DFT results

compound & system & method & remark & result \\
\hline
magnesium–antimony neutral-atom pair in isolation & lowest state found, φ defined by V(r) = (Z_1Z_2e²/4πε_0r)φ(r) & scalar-relativistic r2SCAN & not checked against measurements & screening function Φ(R = 1.2 Å) 0.00631; screening function Φ(R = 1.3 Å) 0.00472; screening function Φ(R = 1.4 Å) 0.00358; screening function Φ(R = 1.5 Å) 0.00274; screening function Φ(R = 1.6 Å) 0.00206; screening function Φ(R = 1.8 Å) 0.00107 \\
niobium–tin neutral-atom pair in isolation & lowest state found, φ defined by V(r) = (Z_1Z_2e²/4πε_0r)φ(r) & scalar-relativistic r2SCAN & not checked against measurements & screening function Φ(R = 0.8 Å) 0.0161; screening function Φ(R = 0.9 Å) 0.0112; screening function Φ(R = 1 Å) 0.00798; screening function Φ(R = 1.1 Å) 0.00582; screening function Φ(R = 1.2 Å) 0.00426; screening function Φ(R = 1.3 Å) 0.00311 \\
an isolated pair of neutral Br and Mo atoms & lowest electronic state found, the interaction energy over the bare nuclei's repulsion & scalar-relativistic r2SCAN & not checked against measurements & screening function Φ(R = 1.3 Å) 0.00309; screening function Φ(R = 1.4 Å) 0.00214; screening function Φ(R = 1.5 Å) 0.00145; screening function Φ(R = 1.6 Å) 0.000926; screening function Φ(R = 1.8 Å) 0.000244; screening function Φ(R = 2 Å) -0.000122 \\
magnesium–zirconium neutral-atom pair in isolation & lowest state found, φ defined by V(r) = (Z_1Z_2e²/4πε_0r)φ(r) & scalar-relativistic r2SCAN & not checked against measurements; r2SCAN's free Zr atom has a configuration that isn't the lowest in CCSD(T) & screening function Φ(R = 2.6 Å) -0.000144 \\
an isolated pair of neutral W and Bi atoms & lowest electronic state found, the interaction energy over the bare nuclei's repulsion & scalar-relativistic r2SCAN & not checked against measurements; lacks spin-orbit coupling, which matters here & screening function Φ(R = 1.2 Å) 0.00208; screening function Φ(R = 1.3 Å) 0.00150; screening function Φ(R = 1.4 Å) 0.00107; screening function Φ(R = 1.5 Å) 0.000771; screening function Φ(R = 1.6 Å) 0.000538; screening function Φ(R = 1.8 Å) 0.000231 \\
silicon–ruthenium neutral-atom pair in isolation & lowest state found, φ defined by V(r) = (Z_1Z_2e²/4πε_0r)φ(r) & scalar-relativistic r2SCAN & not checked against measurements & screening function Φ(R = 1.8 Å) -0.000557; screening function Φ(R = 2 Å) -0.000893 \\
potassium–tungsten neutral-atom pair in isolation & lowest state found, φ defined by V(r) = (Z_1Z_2e²/4πε_0r)φ(r) & scalar-relativistic r2SCAN & not checked against measurements; lacks spin-orbit coupling, which matters here & screening function Φ(R = 1.6 Å) 0.00101; screening function Φ(R = 1.8 Å) 0.000522; screening function Φ(R = 2 Å) 0.000266; screening function Φ(R = 2.2 Å) 0.000119; screening function Φ(R = 2.4 Å) 2.15e-05; screening function Φ(R = 2.6 Å) -4.72e-05 \\
lithium–nitrogen neutral-atom pair in isolation & lowest state found, φ defined by V(r) = (Z_1Z_2e²/4πε_0r)φ(r) & scalar-relativistic r2SCAN & not checked against measurements & screening function Φ(R = 0.05 Å) 0.744; screening function Φ(R = 0.07 Å) 0.672; screening function Φ(R = 0.1 Å) 0.586; screening function Φ(R = 0.125 Å) 0.526; screening function Φ(R = 0.15 Å) 0.474; screening function Φ(R = 0.2 Å) 0.381 \\